First-principles data

VCu3O6 (vanadium copper oxide) [Cmc21, orthorhombic]; r²SCAN; largest spin moment on one atom 0.659 μB
CrAs2 (chromium arsenide) [Cmc21, orthorhombic], (100) slab, 9.1 Å film; GGA-PBEsol (remark: doubtful); largest spin moment on one atom 2.656 μB